Computed values

Calculations on Al5As3S3 in Cm with r2SCAN+rVV10 yield a V/N of 22.2 Å³ per atom.

With r2SCAN+rVV10, we obtain for the zinc lead antimonide ZnPbSb2 in No. 122 a V/N of 32.4 Å³ per atom.

Calculations on a neutral N vacancy in Ba3Al3N5 in P-1 (N-rich) with r2SCAN yield an E_f of 3.59 eV.

With r2SCAN+rVV10, we obtain for iridarsenite (iridium diarsenide) an E_form of the lowest-energy stoichiometric antisite pair of 5.25 eV.

With r2SCAN, we obtain for the (10-10) surface of Mg2TiIr3 in P-3m1 a γ_surf of 2.34 J/m^2.

With spin-polarised G₀W₀@r2SCAN+U (with PBEsol+U's spin-orbit coupling added), we obtain for jacobsite (manganese ferrite) (start: r²SCAN+U) a QP band gap Eg (G0W0 on r2SCAN+U, with SOC) of 1.74 eV, an exchange splitting of the conduction band minimum from G0W0 on top of r2SCAN+U including spin-orbit coupling of 2.14 eV and an onset of empty d states above the conduction band bottom in r2SCAN+U-based G0W0 with spin-orbit interaction of 0.00 eV.

Calculations on the (170) facet of ZrPdAl2 intermetallic in No. 63 with r2SCAN yield a γ_surf of 1.77 J/m^2.

Calculations on the (010) surface of Y3Pd2Ag3 in Cmcm with r2SCAN+rVV10 yield an E_vac − EF of 3.23 eV.

With DD-RSH-CAM with spin-orbit coupling, we obtain for CsBF4 in Pnma a calculated E_gap of 14.76 eV.

Calculations on a Zn interstitial (Zn_i) in barium niobium oxide Ba5Nb2O10 in No. 36 with the study of a defect in HSE06 (in r2SCAN's lattice) yield an EC − ED (HSE06) of 1.40 eV and a HSE06 ionization energy of the deepest defect level, measured from the nearer band edge of 1.40 eV.

Calculations on SrSb2S4 in No. 14 with the study of doping limits (r2SCAN+rVV10, against HSE06's band edges) yield an n-type pinning energy below the CBM of 0.77 eV, a p-type Fermi-level pinning energy above the valence-band maximum of 0.19 eV and a minimum of the electron and hole doping limits of 0.19 eV.

Calculations on Ta3Ge in I-4 with r2SCAN yield a V/N of 17.2 Å³ per atom.